When COOH* dissociation into CO* and OH* on Ir(100) is calculated with harmonic transition-state theory on rev-vdW-DF2 (remark: this method missed its lab check on barriers), the log10 of the forward rate constant in s⁻¹ at 200 °C is 8.2, the log10 of the forward rate constant in s⁻¹ at 300 °C is 9.1, the log10 of the forward rate constant in s⁻¹ at 400 °C is 9.8 and the common logarithm of the rate constant of the back reaction in s⁻¹ per site, at 300 °C and unit coverages is 2.2.
When the decomposition of CCHCHCHC* to CCHCHCC* + H* on the Al/Co termination of CoAl(110) in the presence of preadsorbed aluminum (13.2 atoms/nm²) (0.91 nm² cell) is calculated with harmonic transition-state theory on r2SCAN+rVV10//rev-vdW-DF2 (remark: the same calculation in rev-vdW-DF2 missed its lab check on clean surfaces' barriers; the surface itself rearranges; the slab's lower magnetic state isn't used), the log10 of the forward rate constant in s⁻¹ at 200 °C is -0.1, the log10 of the forward rate constant in s⁻¹ at 300 °C is 2.3, the log10 of the forward rate constant in s⁻¹ at 400 °C is 3.9 and the common logarithm of the rate constant of the back reaction in s⁻¹ per site, at 300 °C and unit coverages is 2.7.
We ran harmonic transition-state theory on optB88-vdW//rev-vdW-DF2 on Rh(cod)* ⟶ Rh(cyclo[CCH2CH2CHCHCH2CH2CH])* + H* over rhodium(100) (cod: 1,5-cyclooctadiene) (remark: the same calculation in rev-vdW-DF2 missed its lab check on barriers) and found that its log10 of the forward rate constant in s⁻¹ at 200 °C is 7.9, its log10 of the forward rate constant in s⁻¹ at 300 °C is 8.6, its log10 of the forward rate constant in s⁻¹ at 400 °C is 9.1 and its common logarithm of the rate constant of the back reaction in s⁻¹ per site, at 300 °C and unit coverages is 7.5.
We ran harmonic transition-state theory on RPBE//rev-vdW-DF2 on the reaction MoBr* → Mo* + Br* on Mo/Si-terminated tetragonal MoSi2(110) (remark: the saddle has no imaginary mode on a rigid slab) and found that its log10 of the forward rate constant in s⁻¹ at 200 °C is 2.0, its log10 of the forward rate constant in s⁻¹ at 300 °C is 3.9, its log10 of the forward rate constant in s⁻¹ at 400 °C is 5.2 and its common logarithm of the rate constant of the back reaction in s⁻¹ per site, at 300 °C and unit coverages is 11.1.
We ran harmonic transition-state theory on rev-vdW-DF2 on the reaction SiH3N(CH3)2* → N(CH3)2* + SiH3* on Si-terminated tetragonal WSi2(112) precovered with 4.0 N(CH3)2 per nm² (1.24 nm² cell) (remark: this method missed its lab check on clean surfaces' barriers; only an estimate, as no saddle converged; may be too fast, as any rise to the separated fragments isn't counted) and found that its log10 of the forward rate constant in s⁻¹ at 200 °C is -8.3, its log10 of the forward rate constant in s⁻¹ at 300 °C is -5.1, its log10 of the forward rate constant in s⁻¹ at 400 °C is -2.9 and its log₁₀ of the reaction probability per gas-surface collision at 300 °C, without blocking by the layer is -18.5.
We ran harmonic transition-state theory on RPBE//rev-vdW-DF2 on the reaction CoCp(CO)2* → Co(cyclo[CCHCHCHCH])(CO)2* + H* on Si-terminated CoSi2(111) precovered with 6.1 Co per nm² (1.49 nm² cell) (remark: an adsorbed state may be short-lived; it may split as it lands; may be too fast, as any rise to the separated fragments isn't counted) and found that its log10 of the forward rate constant in s⁻¹ at 200 °C is 7.2, its log10 of the forward rate constant in s⁻¹ at 300 °C is 8.2 and its log10 of the forward rate constant in s⁻¹ at 400 °C is 8.8.
We ran harmonic transition-state theory on optB88-vdW//rev-vdW-DF2 on the reaction Mo(EtCp)* + H* → Mo* + EtCpH* on Mo(110) (EtCpH: 1-ethylcyclopentadiene) (remark: the same calculation in rev-vdW-DF2 missed its lab check on barriers; an adsorbate's ring lies on the surface, and has nearly left its metal; the saddle is only one stage's, and another may be higher; DFT didn't follow the whole path) and found that its lg(k_f/s⁻¹) at 200 °C, site-normalised, unit coverages is -6.8, its lg(k_f/s⁻¹) at 300 °C, site-normalised, unit coverages is -3.4 and its lg(k_f/s⁻¹) at 400 °C, site-normalised, unit coverages is -0.9.
We ran harmonic transition-state theory on rev-vdW-DF2 on the reaction ZrCp2* → Zr(cyclo[CCHCHCHCH])(Cp)* + H* on Al-terminated D023-ZrAl3(110) (remark: this method missed its lab check on barriers) and found that its log10 of the forward rate constant in s⁻¹ at 200 °C is 4.1, its log10 of the forward rate constant in s⁻¹ at 300 °C is 5.6 and its log10 of the forward rate constant in s⁻¹ at 400 °C is 6.6.
We ran harmonic transition-state theory on rev-vdW-DF2 on the reaction Ti(CH3)Cl3* + SiI3* → Ti(CH3)Cl2* + SiClI3* on Si-terminated C49-TiSi2(021) (axes a < c < b) (remark: this method missed its lab check on barriers; an adsorbed state has a lower form, perhaps behind a barrier; the surface itself rearranges; an adsorbate has partly split; DFT didn't follow the whole path) and found that its lg(k_f/s⁻¹) at 200 °C, site-normalised, unit coverages is 5.1, its lg(k_f/s⁻¹) at 300 °C, site-normalised, unit coverages is 6.3 and its lg(k_f/s⁻¹) at 400 °C, site-normalised, unit coverages is 7.2.
When the decomposition of surface-bound SiCl4 to surface-bound SiCl3 and Cl on Si-terminated IrSi(011) (b < a < c) bearing an P precoverage of 10.2 per nm² (1.57 nm² cell) is calculated with harmonic transition-state theory on r2SCAN+rVV10//rev-vdW-DF2 (remark: the same calculation in rev-vdW-DF2 missed its lab check on clean surfaces' barriers; DFT didn't follow the whole path), the log10 of the forward rate constant in s⁻¹ at 200 °C is 4.5, the log10 of the forward rate constant in s⁻¹ at 300 °C is 5.8, the log10 of the forward rate constant in s⁻¹ at 400 °C is 6.8 and the base-10 logarithm of the reactive sticking coefficient at 300 °C is -6.9.
We ran harmonic transition-state theory on RPBE//rev-vdW-DF2 on the reaction Ru(acac)2(CO)2* → Ru(CH3C(O)CC(CH3)O)(acac)(CO)2* + H* on Al-terminated RuAl(100) precovered with 1.9 CH3CH(CH2)CH3 per nm² (1.61 nm² cell, acac: acetylacetonate) (remark: may be too fast, as any rise to the separated fragments isn't counted) and found that its log10 of the forward rate constant in s⁻¹ at 200 °C is 4.0, its log10 of the forward rate constant in s⁻¹ at 300 °C is 5.5 and its log10 of the forward rate constant in s⁻¹ at 400 °C is 6.6.
When the reaction Rh(CH2CHCH2)(CO)2* + H* → Rh(CO)2* + CH3CHCH2* on Si-terminated MnP-type RhSi(011) (axes b < a < c) precovered with 12.6 H per nm² (1.58 nm² cell) is calculated with harmonic transition-state theory on optB88-vdW//rev-vdW-DF2 (remark: the same calculation in rev-vdW-DF2 missed its lab check on clean surfaces' barriers; the layer rearranges into a higher form than its reference, and a lower one may exist; the barrier may be too low, as DFT didn't follow the whole path; DFT didn't follow the whole path; may be too fast, as any rise to the separated fragments isn't counted), the lg(k_f/s⁻¹) at 200 °C, site-normalised, unit coverages is 2.5, the lg(k_f/s⁻¹) at 300 °C, site-normalised, unit coverages is 4.4 and the lg(k_f/s⁻¹) at 400 °C, site-normalised, unit coverages is 5.8.
When the reaction AlH(Cp)* → AlH* + (Cp)* on Al/Cu-terminated θ-CuAl2(101) is calculated with harmonic transition-state theory on RPBE//rev-vdW-DF2 (remark: DFT didn't follow the whole path), the log10 of the forward rate constant in s⁻¹ at 200 °C is 1.8, the log10 of the forward rate constant in s⁻¹ at 300 °C is 3.6, the log10 of the forward rate constant in s⁻¹ at 400 °C is 4.8 and the common logarithm of the rate constant of the back reaction in s⁻¹ per site, at 300 °C and unit coverages is 7.6.
We ran harmonic transition-state theory on rev-vdW-DF2 on the reaction NiCl2* + H* → NiCl* + HCl* on Al/Ni-terminated NiAl(110) precovered with 12.8 H per nm² (0.94 nm² cell) (remark: this method missed its lab check on clean surfaces' barriers; the layer rearranges into a higher form than its reference, and a lower one may exist) and found that its lg(k_f/s⁻¹) at 200 °C, site-normalised, unit coverages is 3.6, its lg(k_f/s⁻¹) at 300 °C, site-normalised, unit coverages is 5.6, its lg(k_f/s⁻¹) at 400 °C, site-normalised, unit coverages is 6.9 and its common logarithm of the rate constant of the back reaction in s⁻¹ per site, at 300 °C and unit coverages is 10.8.
We ran harmonic transition-state theory on r2SCAN+rVV10//rev-vdW-DF2 on the dissociation of Mo(NH)I* into MoI* and NH* on Mo/N-terminated β-Mo2N(001) (remark: the same calculation in rev-vdW-DF2 missed its lab check on barriers; the program warned about an electronic state; a lower path, on which other bonds change too, may exist) and found that its log10 of the forward rate constant in s⁻¹ at 200 °C is -1.4, its log10 of the forward rate constant in s⁻¹ at 300 °C is 1.0 and its log10 of the forward rate constant in s⁻¹ at 400 °C is 2.7.
We ran harmonic transition-state theory on r2SCAN+rVV10//rev-vdW-DF2 on the reaction TaH(NH3)Cp2* → Ta(NH3)Cp2* + H* on N-terminated ε-TaN(10-11) (remark: the same calculation in rev-vdW-DF2 missed its lab check on barriers; an adsorbate's ring lies on the surface, and has nearly left its metal; the barrier may be far too high, as the path may not begin at the reactant's lowest pose) and found that its log10 of the forward rate constant in s⁻¹ at 200 °C is 7.4, its log10 of the forward rate constant in s⁻¹ at 300 °C is 8.2 and its log10 of the forward rate constant in s⁻¹ at 400 °C is 8.8.
We ran harmonic transition-state theory on r2SCAN+rVV10//rev-vdW-DF2 on the reaction Ni(CH2CHCH2)2* → Ni(CH2CHCH2)(CH2CHCH)* + H* on Si-terminated NiSi2(111) precovered with 5.2 CH2CHCH2 per nm² (1.15 nm² cell) (remark: the same calculation in rev-vdW-DF2 missed its lab check on clean surfaces' barriers; the surface itself rearranges; it may split as it lands; the layer has a lower arrangement that the search missed; the layer rearranges into a higher form than its reference, and a lower one may exist; the search may have missed a lower arrangement of the layer; may be too fast, as any rise to the separated fragments isn't counted) and found that its log10 of the forward rate constant in s⁻¹ at 200 °C is -6.0, its log10 of the forward rate constant in s⁻¹ at 300 °C is -3.2 and its log10 of the forward rate constant in s⁻¹ at 400 °C is -1.2.
When the reaction cyclo[C(CH3)(SiH2)CHCHCHCH]* → (MeCp)* + SiH2* on Si-terminated ZrSi2(021) (axes c < a < b) is calculated with harmonic transition-state theory on rev-vdW-DF2 (remark: this method missed its lab check on barriers), the log10 of the forward rate constant in s⁻¹ at 200 °C is 6.1, the log10 of the forward rate constant in s⁻¹ at 300 °C is 7.4, the log10 of the forward rate constant in s⁻¹ at 400 °C is 8.4 and the common logarithm of the rate constant of the back reaction in s⁻¹ per site, at 300 °C and unit coverages is 2.7.
When CH3CH2CHC* → CH3CHCHC* + H* on the Al-terminated Ni2Al3(10-11) surface is calculated with harmonic transition-state theory on optB88-vdW//rev-vdW-DF2 (remark: the same calculation in rev-vdW-DF2 missed its lab check on barriers), the log10 of the forward rate constant in s⁻¹ at 200 °C is 3.3, the log10 of the forward rate constant in s⁻¹ at 300 °C is 5.0, the log10 of the forward rate constant in s⁻¹ at 400 °C is 6.2 and the common logarithm of the rate constant of the back reaction in s⁻¹ per site, at 300 °C and unit coverages is 3.0.
We ran harmonic transition-state theory on rev-vdW-DF2 on the reaction Co(iPr-dad)2* → Co(CH3CH(CH3)NCHCNCH(CH3)CH3)(iPr-dad)* + H* on Co/Si-terminated CoSi(100) precovered with 5.1 Cl per nm² (1.56 nm² cell, iPr-dad: 1,4-diisopropyl-1,4-diazabutadiene) (remark: this method missed its lab check on clean surfaces' barriers; the barrier may be far too high, as the path may not begin at the reactant's lowest pose; may be too fast, as any rise to the separated fragments isn't counted) and found that its log10 of the forward rate constant in s⁻¹ at 200 °C is 5.9, its log10 of the forward rate constant in s⁻¹ at 300 °C is 7.0 and its log10 of the forward rate constant in s⁻¹ at 400 °C is 7.9.
When AlCl3* dissociation into AlCl2* and Cl* on Al-terminated Al3Ta(110) with 15.1 preadsorbed F atoms per nm² (1.4 nm² cell) is calculated with harmonic transition-state theory on rev-vdW-DF2 (remark: this method missed its lab check on clean surfaces' barriers; the surface itself rearranges; the layer rearranges into a lower form than its reference; it may split as it lands; counts from the reactant's rearranged layer; the search may have missed a lower arrangement of the layer; may include a further rebuilding of the surface; may be too fast, as any rise to the separated fragments isn't counted), the log10 of the forward rate constant in s⁻¹ at 200 °C is 10.6, the log10 of the forward rate constant in s⁻¹ at 300 °C is 11.0 and the log10 of the forward rate constant in s⁻¹ at 400 °C is 11.2.
When the reaction Ru(EtCp)* → Ru* + (EtCp)* on Ru(10-15) is calculated with harmonic transition-state theory on r2SCAN+rVV10//rev-vdW-DF2 (remark: the same calculation in rev-vdW-DF2 missed its lab check on barriers; an adsorbate's ring lies on the surface, and has nearly left its metal), the log10 of the forward rate constant in s⁻¹ at 200 °C is 1.5, the log10 of the forward rate constant in s⁻¹ at 300 °C is 3.5 and the log10 of the forward rate constant in s⁻¹ at 400 °C is 4.9.
We ran harmonic transition-state theory on r2SCAN+rVV10//rev-vdW-DF2 on the surface reaction HfF* ⟶ Hf* + F* on the Hf/N-terminated HfN(100) slab (remark: the same calculation in rev-vdW-DF2 missed its lab check on barriers) and found that its log10 of the forward rate constant in s⁻¹ at 200 °C is -1.5, its log10 of the forward rate constant in s⁻¹ at 300 °C is 0.8, its log10 of the forward rate constant in s⁻¹ at 400 °C is 2.5 and its common logarithm of the rate constant of the back reaction in s⁻¹ per site, at 300 °C and unit coverages is 6.0.
When the dissociation of SiH3Cl* into SiH2Cl* and H* on the Si-terminated NbSi2(10-12) surface precovered with 13.7 Si atoms/nm² (1.53 nm² cell) is calculated with harmonic transition-state theory on r2SCAN+rVV10//rev-vdW-DF2 (remark: the same calculation in rev-vdW-DF2 missed its lab check on clean surfaces' barriers; the layer has a lower arrangement that the search missed), the log10 of the forward rate constant in s⁻¹ at 200 °C is 6.8, the log10 of the forward rate constant in s⁻¹ at 300 °C is 7.6, the log10 of the forward rate constant in s⁻¹ at 400 °C is 8.1 and the base-10 logarithm of the reactive sticking coefficient at 300 °C is -4.3.
When the formation of Pt(CH3C(O)CHC(CH2)O)(acac)* and OH* from Pt(acac)2* and O* on Pt(111) (acac: acetylacetonate) is calculated with harmonic transition-state theory on RPBE//rev-vdW-DF2 (remark: the barrier may be too low, as DFT didn't follow the whole path), the lg(k_f/s⁻¹) at 200 °C, site-normalised, unit coverages is 3.7, the lg(k_f/s⁻¹) at 300 °C, site-normalised, unit coverages is 5.2, the lg(k_f/s⁻¹) at 400 °C, site-normalised, unit coverages is 6.2 and the common logarithm of the rate constant of the back reaction in s⁻¹ per site, at 300 °C and unit coverages is 5.8.
We ran harmonic transition-state theory on r2SCAN+rVV10//rev-vdW-DF2 on the reaction (Cp)* → cyclo[CCHCHCHCH]* + H* on Al/Cu-terminated η2-CuAl(001) (axes b < c < a) (remark: the same calculation in rev-vdW-DF2 missed its lab check on barriers) and found that its log10 of the forward rate constant in s⁻¹ at 200 °C is -1.7, its log10 of the forward rate constant in s⁻¹ at 300 °C is 0.8, its log10 of the forward rate constant in s⁻¹ at 400 °C is 2.6 and its common logarithm of the rate constant of the back reaction in s⁻¹ per site, at 300 °C and unit coverages is 1.9.
We ran harmonic transition-state theory on rev-vdW-DF2 on the reaction Pt(CH3)2(CO)2* → Pt(CH2)(CH3)(CO)2* + H* on Si-terminated PtSi(011) (axes b < a < c) precovered with 5.7 I per nm² (1.58 nm² cell) (remark: this method missed its lab check on clean surfaces' barriers; the surface itself rearranges; may be too fast, as any rise to the separated fragments isn't counted) and found that its log10 of the forward rate constant in s⁻¹ at 200 °C is -12.9, its log10 of the forward rate constant in s⁻¹ at 300 °C is -8.5, its log10 of the forward rate constant in s⁻¹ at 400 °C is -5.5 and its log₁₀ of the reaction probability per gas-surface collision at 300 °C, without blocking by the layer is -22.4.
When the reaction MoF5* → MoF4* + F* on Si-terminated Mo3Si(110) precovered with 17.7 Mo per nm² (1.35 nm² cell) is calculated with harmonic transition-state theory on r2SCAN+rVV10//rev-vdW-DF2 (remark: the same calculation in rev-vdW-DF2 missed its lab check on clean surfaces' barriers; may include the slab's own magnetism; an adsorbed state may be short-lived; it may split as it lands; may be too fast, as any rise to the separated fragments isn't counted; further bonds break past the saddle), the log10 of the forward rate constant in s⁻¹ at 200 °C is 10.6, the log10 of the forward rate constant in s⁻¹ at 300 °C is 10.9 and the log10 of the forward rate constant in s⁻¹ at 400 °C is 11.2.